Relaxed structures from a DFT study of the Zn vacancy at the Zn core of the 30° Shockley partial in ZnSe (F-43m)

They can include metastable forms and reference structures, such as a clean host or a free molecule. Learned potentials proposed many of the starting structures, and made any amorphous part.

The defect in the perfect supercell (Se288Zn287, charge +1, net moment 3 μB), relaxed in r2SCAN:
575
Lattice="20.8208 -19.63 0 20.8208 19.63 0 0 0 16.0279" pbc="T T T"
Se 20.821 -17.177 0
Zn 23.136 -16.358 0
Se 16.195 -13.908 -0.001
Se 23.138 -13.903 -0.001
Zn 18.51 -13.088 0
Zn 25.453 -13.085 -0.001
Se 11.568 -10.636 -0.001
Se 18.51 -10.633 -0.001
Zn 13.882 -9.817 0
Zn 20.825 -9.814 0
Se 13.881 -7.362 -0.001
Se 20.826 -7.36 -0.001
Zn 9.252 -6.545 0
Zn 16.195 -6.544 0
Zn 23.141 -6.542 -0.001
Se 9.252 -4.091 -0.001
Se 16.194 -4.089 -0.001
Se 23.137 -4.088 -0.001
Zn 4.625 -3.271 -0.001
Zn 11.566 -3.272 -0.001
Zn 18.508 -3.27 -0.001
Se 4.626 -0.818 0
Se 11.566 -0.818 -0.001
Se 18.506 -0.816 0
Se 25.449 -0.818 -0.001
Se 39.326 -0.821 0
Zn -0.002 -0.001 0
Zn 6.94 0.001 -0.001
Zn 13.879 0.001 -0.001
Zn 20.821 0.001 -0.001
Se 34.702 2.447 -0.001
Se 6.941 2.455 -0.001
Se 13.879 2.456 -0.001
Se 20.819 2.456 -0.001
Se 27.761 2.451 -0.001
Zn 9.254 3.275 -0.001
Zn 16.191 3.276 -0.001
Zn 23.133 3.272 -0.001
Zn 30.075 3.265 0
Zn 37.016 3.267 0
Se 9.257 5.729 -0.001
Se 23.132 5.726 0
Se 30.075 5.721 -0.001
Zn 18.503 6.549 -0.001
Zn 25.446 6.542 0
Zn 32.389 6.54 0
Se 25.445 8.997 0
Zn 20.814 9.816 -0.001
Zn 27.76 9.813 0
Se 27.759 12.267 0
Zn 23.129 13.088 -0.001
Se 23.131 15.541 0
Zn 33.57 -6.559 1.944
Zn 19.665 -16.359 2.004
Se 19.667 -13.904 2.003
Se 26.606 -13.904 2.003
Zn 15.039 -13.089 2.003
Zn 21.981 -13.086 2.003
Se 15.039 -10.634 2.003
Se 21.983 -10.631 2.002
Se 28.923 -10.63 2.001
Zn 10.41 -9.818 2.003
Zn 17.353 -9.815 2.003
Zn 24.298 -9.813 2.003
Se 10.409 -7.363 2.003
Se 17.354 -7.361 2.003
Se 24.303 -7.359 1.999
Se 31.238 -7.355 1.994
Zn 12.724 -6.545 2.003
Zn 19.668 -6.542 2.003
Zn 26.621 -6.542 1.998
Se 5.781 -4.091 2.003
Se 12.723 -4.09 2.003
Se 19.665 -4.087 2.003
Se 26.611 -4.089 2.001
Se 33.541 -4.095 1.996
Zn 8.095 -3.272 2.003
Zn 15.037 -3.271 2.003
Zn 21.98 -3.27 2.002
Zn 28.929 -3.278 1.994
Zn 35.851 -3.282 1.992
Se 1.155 -0.818 2.003
Se 8.096 -0.818 2.003
Se 15.036 -0.816 2.003
Se 21.978 -0.816 2.003
Se 28.92 -0.822 2.001
Se 35.858 -0.823 2.002
Zn 3.469 0 2.003
Zn 10.409 0.001 2.003
Zn 17.349 0.003 2.003
Zn 24.292 0 2.002
Zn 31.236 -0.014 1.999
Zn 38.169 -0.003 2.003
Se 31.234 2.444 2
Se 3.47 2.454 2.003
Se 10.409 2.455 2.003
Se 17.348 2.458 2.003
Se 24.29 2.454 2.003
Se 38.173 2.453 2.004
Zn 5.784 3.273 2.003
Zn 12.721 3.275 2.002
Zn 19.662 3.274 2.003
Zn 26.605 3.27 2.003
Zn 33.547 3.266 2.003
Se 12.721 5.73 2
Se 19.661 5.728 2.003
Se 26.604 5.724 2.003
Se 33.546 5.721 2.002
Zn 8.099 6.547 2.002
Zn 21.975 6.544 2.003
Zn 28.918 6.539 2.003
Zn 15.03 6.554 1.995
Se 15.028 9.01 1.993
Se 21.973 8.998 2.003
Se 28.917 8.994 2.003
Zn 10.418 9.826 1.991
Zn 17.341 9.822 1.999
Zn 24.288 9.815 2.003
Se 17.337 12.273 1.996
Se 24.286 12.268 2.003
Zn 19.652 13.09 1.997
Zn 26.601 13.086 2.003
Se 19.659 15.542 2.002
Zn 21.973 16.359 2.002
Se 20.821 -17.176 4.007
Zn 23.134 -16.358 4.007
Se 16.196 -13.905 4.007
Se 23.136 -13.904 4.007
Zn 18.51 -13.086 4.007
Zn 25.449 -13.086 4.006
Se 11.569 -10.636 4.006
Se 18.511 -10.632 4.006
Se 25.451 -10.632 4.006
Zn 13.882 -9.816 4.007
Zn 20.826 -9.814 4.006
Zn 27.766 -9.815 4.004
Se 13.882 -7.362 4.006
Se 20.828 -7.359 4.005
Se 27.768 -7.361 4.005
Zn 9.251 -6.545 4.007
Zn 16.196 -6.543 4.007
Zn 23.143 -6.542 4.004
Zn 30.084 -6.545 3.997
Se 9.252 -4.091 4.006
Se 16.194 -4.088 4.006
Se 23.138 -4.089 4.005
Se 30.078 -4.091 4.005
Se 37.011 -4.089 4.005
Zn 4.624 -3.272 4.006
Zn 11.565 -3.272 4.006
Zn 18.508 -3.269 4.007
Zn 25.453 -3.272 4.004
Zn 32.393 -3.278 3.998
Se 4.625 -0.819 4.007
Se 11.565 -0.818 4.006
Se 18.506 -0.814 4.007
Se 25.45 -0.819 4.005
Se 32.391 -0.823 4.006
Se 39.327 -0.818 4.007
Zn -0.002 0 4.007
Zn 6.939 0 4.007
Zn 13.878 0.002 4.006
Zn 20.821 0.002 4.006
Zn 27.764 -0.004 4.005
Zn 34.704 -0.004 4.005
Se 6.94 2.453 4.006
Se 13.878 2.457 4.006
Se 20.819 2.456 4.007
Se 27.763 2.451 4.006
Se 34.703 2.451 4.007
Zn 9.252 3.273 4.006
Zn 16.189 3.277 4.004
Zn 23.134 3.272 4.007
Zn 30.078 3.264 4.005
Zn 37.016 3.271 4.007
Se 9.254 5.726 4.006
Se 16.188 5.734 4.003
Se 23.132 5.726 4.007
Se 30.077 5.719 4.005
Zn 11.566 6.548 4.005
Zn 18.503 6.546 4.005
Zn 25.447 6.542 4.007
Zn 32.39 6.54 4.006
Se 11.566 9 4.003
Se 18.5 9.001 4.005
Se 25.445 8.996 4.007
Zn 13.877 9.822 4
Zn 20.816 9.818 4.005
Zn 27.76 9.812 4.007
Se 13.875 12.273 4
Se 20.81 12.271 4.005
Se 27.757 12.266 4.007
Zn 16.187 13.088 4.002
Zn 23.127 13.088 4.005
Se 23.13 15.54 4.006
Zn 18.503 16.358 4.006
Zn 19.665 -16.358 6.01
Se 19.666 -13.904 6.01
Se 26.605 -13.905 6.01
Zn 15.04 -13.087 6.01
Zn 21.979 -13.086 6.01
Se 15.04 -10.633 6.01
Se 21.981 -10.632 6.01
Se 28.92 -10.632 6.009
Zn 10.411 -9.819 6.01
Zn 17.354 -9.814 6.01
Zn 24.295 -9.815 6.01
Se 10.41 -7.364 6.01
Se 17.356 -7.36 6.01
Se 24.297 -7.361 6.009
Se 31.231 -7.361 6.009
Zn 12.724 -6.545 6.01
Zn 19.67 -6.542 6.01
Zn 26.611 -6.544 6.009
Zn 33.541 -6.54 6.011
Se 5.78 -4.092 6.01
Se 12.723 -4.09 6.01
Se 19.667 -4.087 6.01
Se 26.608 -4.09 6.009
Se 33.544 -4.089 6.011
Zn 8.094 -3.273 6.01
Zn 15.036 -3.271 6.01
Zn 21.981 -3.271 6.01
Zn 28.923 -3.274 6.01
Zn 35.858 -3.274 6.011
Se 1.155 -0.818 6.011
Se 8.095 -0.82 6.01
Se 15.035 -0.816 6.01
Se 21.979 -0.817 6.009
Se 28.92 -0.82 6.01
Se 35.858 -0.82 6.011
Zn 3.469 0 6.01
Zn 10.408 0 6.01
Zn 17.348 0.004 6.01
Zn 24.293 -0.001 6.009
Zn 31.235 -0.006 6.011
Zn 38.171 -0.001 6.011
Se 31.234 2.449 6.01
Se 3.47 2.454 6.01
Se 10.409 2.453 6.01
Se 17.346 2.461 6.01
Se 24.291 2.453 6.01
Se 38.172 2.453 6.011
Zn 5.783 3.272 6.01
Zn 12.721 3.273 6.01
Zn 19.661 3.274 6.01
Zn 26.606 3.269 6.01
Zn 33.547 3.269 6.01
Se 12.721 5.727 6.01
Se 19.659 5.73 6.01
Se 26.605 5.723 6.01
Se 33.547 5.723 6.01
Zn 8.098 6.544 6.01
Zn 15.031 6.547 6.01
Zn 21.974 6.545 6.01
Zn 28.92 6.537 6.01
Se 15.032 9.002 6.009
Se 21.971 8.999 6.011
Se 28.918 8.992 6.01
Zn 10.413 9.815 6.009
Zn 17.345 9.818 6.01
Zn 24.287 9.815 6.01
Se 17.343 12.271 6.011
Se 24.282 12.268 6.011
Zn 19.658 13.09 6.011
Zn 26.598 13.085 6.01
Se 19.661 15.542 6.011
Zn 21.974 16.36 6.011
Se 20.821 -17.176 8.014
Zn 23.134 -16.358 8.013
Se 16.196 -13.905 8.014
Se 23.136 -13.904 8.013
Zn 18.51 -13.087 8.014
Zn 25.449 -13.087 8.013
Se 11.569 -10.636 8.014
Se 18.511 -10.632 8.014
Se 25.451 -10.633 8.013
Zn 13.882 -9.817 8.013
Zn 20.825 -9.814 8.013
Zn 27.766 -9.816 8.015
Se 13.882 -7.362 8.013
Se 20.827 -7.36 8.014
Se 27.767 -7.362 8.013
Zn 9.251 -6.546 8.013
Zn 16.196 -6.543 8.013
Zn 23.143 -6.542 8.014
Zn 30.083 -6.545 8.021
Se 9.252 -4.092 8.013
Se 16.194 -4.088 8.013
Se 23.138 -4.089 8.014
Se 30.077 -4.091 8.014
Se 37.011 -4.09 8.018
Zn 4.624 -3.272 8.014
Zn 11.565 -3.273 8.013
Zn 18.508 -3.269 8.013
Zn 25.453 -3.272 8.014
Zn 32.393 -3.28 8.024
Se 4.625 -0.819 8.014
Se 11.565 -0.818 8.014
Se 18.506 -0.814 8.012
Se 25.45 -0.819 8.013
Se 32.391 -0.824 8.015
Se 39.327 -0.819 8.015
Zn -0.002 0 8.014
Zn 6.939 0 8.013
Zn 13.878 0.001 8.014
Zn 20.821 0.001 8.013
Zn 27.764 -0.004 8.015
Zn 34.704 -0.005 8.016
Se 6.94 2.453 8.014
Se 13.878 2.456 8.014
Se 20.819 2.456 8.012
Se 27.763 2.45 8.014
Se 34.703 2.451 8.014
Zn 9.252 3.273 8.013
Zn 16.189 3.277 8.015
Zn 23.134 3.272 8.013
Zn 30.077 3.263 8.015
Zn 37.016 3.27 8.014
Se 9.254 5.726 8.014
Se 16.188 5.734 8.016
Se 23.132 5.726 8.013
Se 30.077 5.719 8.015
Zn 11.566 6.547 8.014
Zn 18.502 6.546 8.015
Zn 25.447 6.542 8.013
Zn 32.39 6.539 8.014
Se 11.565 9 8.016
Se 18.5 9.001 8.016
Se 25.445 8.996 8.013
Zn 13.877 9.82 8.019
Zn 20.815 9.817 8.016
Zn 27.76 9.812 8.013
Se 13.875 12.272 8.022
Se 20.809 12.27 8.018
Se 27.757 12.266 8.013
Zn 16.186 13.088 8.02
Zn 23.126 13.088 8.016
Se 23.13 15.54 8.015
Zn 18.502 16.358 8.016
Zn 19.665 -16.359 10.017
Se 19.667 -13.904 10.017
Se 26.606 -13.904 10.017
Zn 15.039 -13.09 10.017
Zn 21.981 -13.086 10.017
Se 15.039 -10.635 10.017
Se 21.983 -10.631 10.018
Se 28.922 -10.631 10.018
Zn 10.41 -9.818 10.016
Zn 17.353 -9.815 10.017
Zn 24.297 -9.814 10.016
Se 10.409 -7.364 10.017
Se 17.354 -7.361 10.017
Se 24.302 -7.36 10.019
Se 31.236 -7.356 10.024
Zn 12.723 -6.545 10.016
Zn 19.668 -6.542 10.016
Zn 26.62 -6.542 10.02
Se 5.781 -4.091 10.017
Se 12.723 -4.09 10.017
Se 19.665 -4.088 10.016
Se 26.61 -4.089 10.018
Se 33.541 -4.098 10.026
Zn 8.095 -3.273 10.017
Zn 15.036 -3.271 10.017
Zn 21.98 -3.271 10.017
Zn 28.928 -3.278 10.025
Zn 35.851 -3.283 10.03
Se 1.155 -0.818 10.018
Se 8.095 -0.819 10.017
Se 15.036 -0.817 10.017
Se 21.978 -0.817 10.016
Se 28.92 -0.823 10.018
Se 35.857 -0.823 10.02
Zn 3.469 0 10.017
Zn 10.409 0 10.017
Zn 17.349 0.002 10.016
Zn 24.292 -0.001 10.017
Zn 31.236 -0.016 10.022
Zn 38.168 -0.003 10.018
Se 31.235 2.443 10.021
Se 3.47 2.454 10.017
Se 10.409 2.454 10.017
Se 17.348 2.458 10.017
Se 24.29 2.454 10.016
Se 38.172 2.452 10.017
Zn 5.784 3.272 10.017
Zn 12.721 3.274 10.018
Zn 19.662 3.274 10.016
Zn 26.605 3.269 10.017
Zn 33.546 3.265 10.018
Se 12.721 5.728 10.018
Se 19.661 5.728 10.017
Se 26.604 5.724 10.017
Se 33.546 5.721 10.018
Zn 8.098 6.547 10.017
Zn 21.975 6.544 10.017
Zn 28.918 6.539 10.017
Zn 15.03 6.553 10.024
Se 15.029 9.008 10.025
Se 21.973 8.998 10.017
Se 28.917 8.994 10.017
Zn 10.417 9.825 10.028
Zn 17.341 9.821 10.022
Zn 24.288 9.814 10.017
Se 17.334 12.272 10.028
Se 24.285 12.268 10.017
Zn 19.649 13.09 10.026
Zn 26.601 13.085 10.017
Se 19.658 15.541 10.02
Zn 21.973 16.359 10.019
Zn 33.569 -6.563 10.079
Se 20.821 -17.177 12.021
Zn 23.135 -16.358 12.02
Se 16.195 -13.908 12.021
Se 23.137 -13.903 12.021
Zn 18.51 -13.088 12.02
Zn 25.452 -13.085 12.02
Se 11.568 -10.636 12.021
Se 18.51 -10.633 12.021
Se 25.455 -10.63 12.021
Zn 13.882 -9.817 12.02
Zn 20.825 -9.814 12.02
Zn 27.771 -9.81 12.023
Se 13.881 -7.363 12.02
Se 20.826 -7.36 12.02
Se 27.779 -7.359 12.024
Zn 9.252 -6.545 12.02
Zn 16.195 -6.544 12.02
Zn 23.14 -6.542 12.02
Se 9.252 -4.091 12.02
Se 16.194 -4.089 12.02
Se 23.137 -4.088 12.02
Se 30.085 -4.097 12.021
Se 37.006 -4.098 12.03
Zn 4.625 -3.271 12.021
Zn 11.566 -3.273 12.02
Zn 18.508 -3.27 12.02
Zn 25.452 -3.273 12.022
Se 4.626 -0.818 12.021
Se 11.566 -0.818 12.02
Se 18.506 -0.816 12.02
Se 25.449 -0.819 12.02
Se 32.392 -0.838 12.026
Se 39.326 -0.822 12.021
Zn -0.002 -0.002 12.021
Zn 6.94 0.001 12.02
Zn 13.879 0.001 12.02
Zn 20.821 0.001 12.02
Zn 27.764 -0.004 12.023
Zn 34.7 -0.012 12.025
Se 34.702 2.446 12.022
Se 6.941 2.455 12.02
Se 13.879 2.455 12.021
Se 20.819 2.456 12.02
Se 27.761 2.451 12.021
Zn 9.254 3.274 12.02
Zn 16.191 3.276 12.021
Zn 23.133 3.272 12.02
Zn 30.075 3.265 12.021
Zn 37.016 3.266 12.021
Se 9.256 5.728 12.02
Se 16.191 5.73 12.022
Se 23.132 5.726 12.02
Se 30.075 5.72 12.021
Zn 18.503 6.548 12.021
Zn 25.446 6.542 12.02
Zn 32.389 6.539 12.02
Zn 11.568 6.556 12.023
Se 11.572 9.004 12.026
Se 18.501 9.001 12.023
Se 25.445 8.996 12.02
Zn 20.814 9.816 12.021
Zn 27.759 9.813 12.02
Zn 13.874 9.887 12.027
Se 20.814 12.269 12.023
Se 27.759 12.267 12.02
Zn 16.12 13.068 12.033
Zn 23.129 13.087 12.021
Se 23.131 15.54 12.021
Zn 18.493 16.353 12.025
Zn 30.119 -6.562 12.074
Zn 32.422 -3.31 12.08
Se 13.826 12.302 12.105
Zn 19.663 -16.363 14.024
Se 19.665 -13.907 14.024
Se 26.612 -13.898 14.024
Zn 15.039 -13.09 14.024
Zn 21.98 -13.088 14.024
Se 15.039 -10.635 14.024
Se 21.982 -10.632 14.024
Se 28.934 -10.621 14.023
Zn 10.41 -9.818 14.024
Zn 17.353 -9.816 14.024
Zn 24.296 -9.814 14.024
Zn 31.247 -9.744 14.021
Se 10.409 -7.363 14.024
Se 17.353 -7.361 14.024
Se 24.299 -7.36 14.023
Se 31.335 -7.325 14.021
Zn 12.723 -6.545 14.024
Zn 19.667 -6.542 14.024
Zn 26.617 -6.544 14.023
Se 33.543 -4.207 14.027
Se 5.782 -4.091 14.024
Se 12.723 -4.09 14.024
Se 19.665 -4.088 14.024
Se 26.61 -4.09 14.023
Zn 8.096 -3.272 14.024
Zn 15.037 -3.272 14.024
Zn 21.979 -3.271 14.023
Zn 28.933 -3.283 14.024
Zn 35.79 -3.31 14.026
Se 1.156 -0.817 14.024
Se 8.096 -0.818 14.024
Se 15.036 -0.817 14.024
Se 21.977 -0.817 14.024
Se 28.921 -0.823 14.024
Se 35.852 -0.837 14.025
Zn 3.471 0.002 14.024
Zn 10.409 0 14.024
Zn 17.349 0.002 14.024
Zn 24.292 -0.001 14.023
Zn 31.237 -0.012 14.024
Zn 38.165 -0.014 14.025
Se 31.233 2.446 14.024
Se 38.169 2.445 14.024
Se 3.473 2.457 14.024
Se 10.41 2.455 14.024
Se 17.349 2.457 14.024
Se 24.29 2.454 14.024
Zn 5.787 3.276 14.024
Zn 12.722 3.275 14.024
Zn 19.663 3.274 14.024
Zn 26.604 3.27 14.024
Zn 33.546 3.266 14.024
Se 12.723 5.729 14.024
Se 19.661 5.728 14.024
Se 26.603 5.724 14.024
Se 33.546 5.721 14.024
Zn 21.975 6.544 14.024
Zn 28.917 6.54 14.024
Zn 8.108 6.553 14.023
Zn 15.032 6.558 14.023
Se 15.026 9.007 14.023
Se 21.974 8.998 14.024
Se 28.917 8.994 14.024
Zn 17.334 9.826 14.025
Zn 24.288 9.815 14.024
Se 17.337 12.275 14.025
Se 24.287 12.268 14.024
Zn 19.648 13.087 14.025
Zn 26.602 13.086 14.024
Se 19.66 15.54 14.025
Zn 21.974 16.359 14.024
Se 13.832 12.305 15.947
Se 25.456 -10.63 16.026
Zn 27.772 -9.809 16.023
Se 27.783 -7.358 16.021
Zn 30.123 -6.558 15.972
Se 30.087 -4.095 16.026
Se 37.008 -4.096 16.021
Zn 25.453 -3.273 16.024
Zn 32.424 -3.306 15.97
Se 32.392 -0.834 16.023
Zn 27.764 -0.004 16.025
Zn 34.7 -0.011 16.025
Se 16.191 5.731 16.025
Zn 11.568 6.557 16.024
Se 11.572 9.006 16.019
Se 18.501 9.001 16.026
Zn 13.874 9.887 16.016
Se 20.814 12.27 16.026
Zn 16.125 13.07 16.02
Zn 18.494 16.353 16.026
